DFT results

NaYSeTe (I2_12_12_1)
functional: GGA-PBEsol
effective mass of electrons: 1.66 m_e